Calculated properties

- bare bixbyite-type Y$_{2}$O$_{3}$(111), reaction Y* + 3 HCl(g) + DME(g) → Y vacancy holding 3 H + YCl3(DME)(g) (DME = 1,2-dimethoxyethane) at a top Y atom (originally bonded to 5 O), periodic surface cell, 1.94 nm² in area: ωB97M-V//r2SCAN+rVV10 (remark: not checked against measurements) energy of the overall reaction per atom removed -2.23 eV
- Si in place of one Ni atom 3.4 Å below the ferromagnetic Ni(100) surface: rev-vdW-DF2 (remark: this method missed its lab check on pure metals) Si-on-Ni substitutional formation energy E$_{form}$ with chemical potentials from the elemental solids (Ni ferromagnetic) -1.57 eV, segregation energy relative to the equivalent site 5.2 Å below the surface (negative if this site is favored) 0.03 eV
- the aqueous equilibrium [As(HPO4)(OH)4]⁻ + H3PO4 ⇌ [As(H2PO4)2(OH)4]⁻, ligand, in any protonation state: phosphate: PBE0-D3(BJ)/SMD//B3LYP-D4 with no outer waters (remark: not checked against measurements, and ωB97M-V/SMD's mean absolute error on binding constants is 9.3 log units) log K at 25 °C 1.1
- an interstitial N2 molecule in amorphous InGaZnO4, mean over sites beside voids: DD-PBE0 (remark: a learned potential made the glass; not checked against measurements; a lower hop is often missed; one hop doesn't show how mobile it is) lowest single-hop diffusion barrier for N$_{2}$ (q = 0) 1.68 eV
- Si(100)-(2×1), with one Cl on each dimer atom, etch step Cl2(g) → Cl (held as an anion, near the surface but with no covalent bond to it) + Cl (on the site's own Si and its neighbour Ge), with the surface's Si-Ge parted (the first reaction of Cl2 near the Si-Ge back bond of (*Ge)2(*GeCl)SiCl; Ge in place of three of the site's Si neighbours), 1.18 nm² cell: r2SCAN+rVV10 (remark: not checked against measurements) E$_{ads}$ of the reactant (negative if bound) -0.21 eV, product energy relative to the separated reactants -0.17 eV
- amorphous phase of In-Ga-Zn-O with 5:1:6 cation stoichiometry, In atom (with a share of the trapped electrons; neighbours O at 2.10, 2.14 and 2.30 Å; nearest metal Zn at 2.93 Å; 1.77 Å from the defect) at an O vacancy (charge 0; the missing O was bonded to 1 In and 3 Zn; nearest metals In at 1.8 Å, Zn at 1.9 Å, Zn at 2.1 Å, Zn at 2.7 Å and Zn at 3.7 Å): DFT-r2SCAN (remark: a learned potential made the glass) Δn$_{s}$ in the atomic sphere relative to the same atom without the defect 0.15
- NH-terminated TiN(111) (1 ML of NH on the sites of the next N layer), surface N atom (bonded to H and 3 Ti, and to Al of the adsorbate; 0.2 Å above the adsorbate-free surface's top heavy atom) beside the adsorbed product of the step N-H* + AlCl3 → N-AlCl2* + HCl, adsorbate coverage of 1.08 per nm²: r2SCAN ΔSCF on r2SCAN+rVV10 geometries (remark: its lab check passed, but had no case like this; an idealized termination; the product may have lower forms) binding energy of the N 1s photoemission line (zero at the Fermi level, calibrated using one measured line) 397.28 eV, N 1s CLS relative to the substrate component 0.06 eV, ΔBE_initial(N 1s) vs. substrate peak -0.67 eV, ΔBE_final(N 1s) vs. substrate peak 0.73 eV
- amorphous In-Ga oxide (In:Ga = 1:2), Ga atom (neighbours O at 1.89, 1.90, 1.96 and 2.02 Å; H at 1.69 Å; nearest metal In at 3.09 Å; 1.69 Å from the defect) at interstitial H (charge -1; as H on metal; nearest metals Ga at 1.7 Å, In at 1.9 Å, Ga at 3.1 Å, Ga at 3.2 Å and In at 3.2 Å): HSE06 on r2SCAN geometries (remark: such values missed their lab check; a learned potential made the glass; usually not the lowest form at this charge; includes a lasting rearrangement of the glass) ⁷¹Ga C_Q 10.3 MHz, electric field gradient asymmetry parameter 0.59
- clean RuAl(110) surface, C atom (bonded to H and 2 C, and to Ru of the surface; one of 2 alike) of intact adsorbed RuCp2, adsorbate coverage of 1.00 per nm²: PBEsol ΔSCF on r2SCAN+rVV10 geometries (remark: its lab check passed, but had no case like this; partly dissociated, with a bond stretched by over 18%; at best metastable, as a reacted form is lower) binding energy of the C 1s photoemission line (zero at the Fermi level, calibrated using one measured line) 284.05 eV
- β-Si$_{3}$N$_{4}$, substitutional B impurity at the Si site next to a substitutional Hf impurity at the Si site (BSi–HfSi), charge 0, spin 1/2, about Cs symmetry, nucleus: N with 1 B at 1.59 Å, 1 Si at 1.76 Å and 1 Hf at 2.04 Å, with the most spin: DFT-HSE06 a$_{iso}$(¹⁴N) 25.6 MHz, dipolar hyperfine coupling T of ¹⁴N (A∥ = A$_{iso}$ + 2T) 34.6 MHz, C$_{Q}$(¹⁴N) 4.42 MHz, asymmetry parameter η 0.81, Voronoi spin population of the atom 0.702 electrons, s-orbital spin population in the atom's PAW sphere 0.018 electrons
- α-quartz SiO$_{2}$(0001) with 9.7 nm⁻² geminal silanols, after Cl substitution of 9.7 nm⁻² OH, removal of one surface atom as SiCl4(g), periodic surface cell, 1.44 nm² in area: rev-vdW-DF2//r2SCAN+rVV10 (remark: not checked against measurements; a rebuilt layer, which a real surface needn't reach; an upper bound) energy required for removal at the least strongly held site found, any ligands being taken from the surface 1.22 eV
- Ge dangling bond (backed by three O) with added O near the interface of GeO2 on Ge(001), depth in a-GeO$_{2}$ = 3.6 Å, relative to interface 2: TASK (remark: one site in one model; one charge is only metastable; a lower structure may be missing; the passivant also bonds to other atoms; its rebonding leaves an atom further out short of a bond; the same calculation in HSE06 missed its lab check) E$_{t}$ − E$_{v}$ (+1/0), Ge -0.06 eV
- FSG dielectric (SiOF) with [F] = 7 at.% (Si$_{36}$F$_{8}$O$_{68}$), one Kr atom, at one cell's bottleneck, in a ring of 10 Si and 10 O atoms, centred 1.65 Å from the nearest atom of the undisturbed glass, closest contact Kr to F 2.71 Å: transition-state theory on r2SCAN+rVV10 (remark: not checked against measurements; the glass is a bond-switching model; may hold only below about 10^5 Pa; uncertain by an order of magnitude or more; a real film may be far more permeable) log10(P in mol/m/s/Pa) for the given cell, dilute-gas regime, 25 °C -37.3
- TaAs (I4$_{1}$md), free-standing 2.34 nm thick (001) film, 16 atomic layers thick, inequivalent surfaces, Ta termination on top, in-plane current along the less conductive <100> direction at 300 K: RPBE on rescaled r2SCAN geometries (remark: not checked against measurements; a lower magnetic state may have been missed; the relaxation wasn't fully converged) ballistic conductance per width G/W at -0.2 eV relative to the Fermi level 10.0 G₀/nm, ballistic conductance per width G/W at -0.1 eV relative to the Fermi level 8.25 G₀/nm, ballistic conductance per width G/W at +0.1 eV relative to the Fermi level 4.90 G₀/nm, ballistic conductance per width G/W at +0.2 eV relative to the Fermi level 4.32 G₀/nm
- vacancy on the Ga site near the interface of SiO$_{2}$ on both polar surfaces of GaN, d = 1.2 Å from interface 2 into GaN, (000-1) N-face of GaN abutting SiO$_{2}$, NN: 4 N: DFT-HSE06 (remark: one site in one model; a metastable level; the defect moves or rebonds away from this site; includes a wider rearrangement of the stack; not converged with the cell's size; this method missed its lab check) E$_{t}$ − E$_{v}$ (0/-1), GaN 2.65 eV, thermodynamic transition level (0/-1), energy below the conduction band edge of GaN 0.56 eV, 0/-1 trap level above the valence band edge of amorphous SiO$_{2}$ 3.71 eV, trap level (0/-1) below E$_{C}$ of a-SiO$_{2}$ 3.76 eV, E$_{t}$ − E$_{v}$ (0/-2), GaN 2.22 eV
- reaction AlCl3* + CuI* → AlCl3I* + Cu* on Al/Cu-terminated η2-CuAl(001) (axes b < c < a): rev-vdW-DF2 (remark: this method missed its lab check; the barrier may be too low, as DFT didn't follow the whole path) E$_{TS}$ − E$_{IS}$, with the reactants adsorbed separately as the initial state 1.55 eV
- β-ZrF4(100), reaction Zr(CH3COO)3* + F* → Zr vacancy + ZrF(CH3COO)3(g) at a top Zr atom (originally bonded to 6 F), 1.54 nm² cell: HSE06-D3(BJ)//r2SCAN+rVV10 (remark: not checked against measurements) ΔE$_{des}$ of the etch product 4.76 eV
- one Pt ad-atom on Pt(111) covered by 1.0 ML of pseudomorphic Ru: r2SCAN+rVV10 (remark: not checked against measurements; the program warned about an electronic state; the slab's magnetism may be an artefact; the added element's arrangement is assumed) lowest hopping diffusion barrier 0.490 eV
- reaction SiF$_{3}$-OHf(OH)$_{3}$ + HF$_{2}$⁻ (aqueous Si–O cleavage, Hf silicate cluster model), 3 extra explicit H2O, [etchant] = 1 M, associative pathway: LC-ωPBE-D3(BJ)/SMD//B3LYP-D4 (remark: this method missed its lab check; includes the metal's uptake of water; the metal may hold too few waters; forms with a further bridge, which can be much lower, were left out) ΔG$_{RC}$ relative to isolated reactants (T = 25 °C) -44.9 kJ mol⁻¹, G(TS1) − G(separated reactants) for Si–F formation at 25 °C -35.2 kJ mol⁻¹, G$_{rel}$ of the 1st intermediate (adduct, T = 25 °C, referenced to separated reactants) -68.7 kJ mol⁻¹, relative Gibbs energy of TS2 (Si-F formation and H transfer, 25 °C, separated reactants = 0) -23.6 kJ mol⁻¹, Gibbs energy ΔG of the 2nd intermediate (addition complex) relative to the infinitely separated reactants at 25 °C -60.3 kJ mol⁻¹, G(TS3, 2 H transfers) − ΣG(isolated reactants) at 25 °C -37.2 kJ mol⁻¹
- polar orthorhombic Hf$_{0.25}$Zr$_{0.75}$O$_{2}$ (space group 29) with a cation-site Ti fraction of 6.25%, zero external stress, single Zr$_{23}$Hf$_{7}$Ti$_{2}$O$_{64}$ SQS cell, lowest-lying free (unconstrained) switching path found, 32-f.u. cell: r2SCAN+rVV10 (remark: the saddle is unconfirmed) volume per cation site (TS) 33.64 Å3, calculated electronic band gap (at the transition state) 3.72 eV
- bare α-Al2O3(1-102), recoil ejection of O from the surface, kick along the outward normal to the O atom, which has 4 O-Al bonds to the surface and lies 0.92 Å below the highest atom, 1.22 nm² cell at 0 K: DFT-r2SCAN (remark: not checked against measurements) single-point removal energy of neutral O with no geometry optimization 10.08 eV
- Hf$_{0.5}$Zr$_{0.5}$O$_{2}$, tetragonal, S.G. P42/nmc, cation sites 12.5% Al and 6.25% Mo, fully relaxed, single Hf$_{13}$Zr$_{13}$Al$_{4}$Mo$_{2}$O$_{64}$ SQS: r2SCAN+rVV10 (remark: the tetragonal cell is distorted, and is tetragonal only on average) Bader charge of Al (average) 2.59 e, Bader charge of Hf (average) 2.73 e, Bader charge of Zr (average) 2.69 e, Bader charge of Mo (average) 2.85 e, Bader charge of O (average) -1.35 e
- Sn(NMe2)4 adsorbed on fluorinated rutile TiO2(110), with 5.2 terminal F and 5.2 bridging F per nm², adsorbed without dissociation, 0.87/nm²: RPBE-D3//r2SCAN+rVV10 (remark: not checked against measurements; the gap nearly closes, so it's sensitive to the cell and method; depends on the slab's thickness; the surface is metastable, as it has a lower form) E$_{ads}$ (negative for stable adsorption) -1.40 eV
- the reaction Mo(C6H6)2* → Mo(cyclo[CCHCHCHCHCH])(C6H6)* + H* on Si-terminated tetragonal MoSi2(112) precovered with 4.8 CH3 per nm², 1.65 nm² cell: r2SCAN+rVV10//rev-vdW-DF2 (remark: the same calculation in rev-vdW-DF2 missed its lab check on clean surfaces' barriers; the barrier may be too high, as the path starts above the reactants' lowest state; the barrier may be too low, as DFT didn't follow the whole path; DFT didn't follow the whole path) activation energy from the adsorbed reactant 1.44 eV, TS energy vs. gas-phase reactant 0.79 eV
- SiO$_{2}$ on the (110) surface of Si$_{0.75}$Ge$_{0.25}$ constrained in plane to the silicon lattice, Si atom (bonded to 1 F at 1.61 Å, 2 Si at 2.34 to 2.35 Å and 1 Ge at 2.35 Å; bonded to the added F; 0.9 Å into the Si0.75Ge0.25 from the interface) at a Si dangling bond (backed by two Si and one Ge) with added F (charge 0; 0.3 Å into the Si0.75Ge0.25 from the interface) in a stack: r2SCAN ΔSCF on HSE06 geometries (remark: atoms' shifts narrowly missed their lab check; one small model of the interface; the frozen core made Si's shifts 12% too large in test molecules) Si 2p core-level shift relative to the mean binding energy inside defect-free Si$_{0.75}$Ge$_{0.25}$ 0.79 eV
- O diffusion into the Ni/Si-terminated NiSi(010) surface, cell convention b < a < c, O, 1.7 nm⁻², most stable site with depth d ≤ 2.15 Å → most stable site with 2.15 Å ≤ d ≤ 4.3 Å: r2SCAN+rVV10 + harmonic transition-state theory on rescaled rev-vdW-DF2 geometries and vibrations (remark: not checked against measurements; rough, as the saddle is mainly a motion of other atoms; the saddle leads to a state with a displaced host atom) lg(k/s⁻¹) at 200 °C 6.7, lg(k/s⁻¹) at 300 °C 7.8, lg(k/s⁻¹) at 400 °C 8.6
- Si monovacancy near the interface between Si$_{4}$O$_{5}$N$_{2}$ and Si(001), in Si, 3.4 Å from interface 1, site coordinated by 4 Si, E$_{F}$ at the Si VBM, chemical potential referenced to Si: DFT-r2SCAN (remark: one site in one model; a nearby site is lower; a lower state of another sort isn't counted; not checked against measurements) ΔH$_{f}$ (q = +2) 4.48 eV, ΔH$_{f}$ (q = +1) 4.23 eV, ΔH$_{f}$ (q = -1) 4.66 eV
- amorphous ternary oxide containing indium and gallium in a mole ratio of 1 to 5, Ga atom (bonded to 4 O; 2.55 Å from the defect) at interstitial H (charge +1; as a hydroxyl; nearest metals Ga at 2.3 Å, Ga at 2.5 Å, Ga at 2.6 Å, Ga at 2.7 Å and Ga at 2.9 Å): DFT-r2SCAN (remark: not checked against measurements; a learned potential made the glass; without the cell's charged background, about 0.2 eV higher per unit of positive charge; with the core hole its sign may differ) Ga 1s XPS binding energy shift (initial-state approximation) referenced to the mean of all Ga sites in the defect-free film -0.20 eV, ΔE$_{B}$(Ga 1s, initial state) with respect to the same site in the defect-free cell 0.10 eV
- wurtzite GaN (P63mc), Mn on Ga's site next to a vacancy of N, charge +2, spin 3/2, about Cs symmetry, nucleus: Ga with 4 N at 1.94 to 1.98 Å, 3.27 Å from the atom with the most spin: DFT-HSE06 (remark: may be spin-contaminated; the isotropic part lacks core polarization) gallium-69 hyperfine parameter along the principal axis of weakest coupling 20.7 MHz, intermediate-magnitude principal value of the ⁶⁹Ga hyperfine tensor 21.3 MHz, gallium-69 hyperfine parameter along the principal axis of strongest coupling 24.9 MHz
- gas-phase oxidative addition Pt(CH3)2(cod) + HF → PtH(CH3)2(cod)F, cod: 1,5-cyclooctadiene: ωB97M-V//ωB97X-D3(BJ) Eckart transmission coefficient for the highest-energy transition state at 100 °C 2.5, Eckart transmission coefficient for the highest-energy transition state at 200 °C 1.7, Eckart transmission coefficient for the highest-energy transition state at 300 °C 1.4, Eckart transmission coefficient for the highest-energy transition state at 400 °C 1.3
- sphalerite ZnSe, substitutional P impurity at the Se site (PSe), charge -1, defect conc. 1E20 cm-3, w/o free-carrier scattering: r2SCAN + T-matrix and Boltzmann transport (remark: this method missed its lab check on dopants that give free carriers; the defect's scattering is probably a little low) k$_{L}$ (T = 200 K) 24.7 W/(m·K), k$_{L}$ (T = 400 K) 11.8 W/(m·K), k$_{L}$ (T = 600 K) 7.46 W/(m·K)
- P42/nmc-phase Hf$_{0.5}$Zr$_{0.5}$O$_{2}$ whose cation sites are 6.25% La and whose anion sites are 3.12% Cl, fully relaxed, single Hf$_{15}$Zr$_{15}$La$_{2}$O$_{62}$Cl$_{2}$ SQS: HSE06 on r2SCAN+rVV10 geometries (remark: the same calculation in r2SCAN+rVV10 missed its lab check; the tetragonal cell is distorted, and is tetragonal only on average) E − E_Pca2_1 19.5 meV per formula unit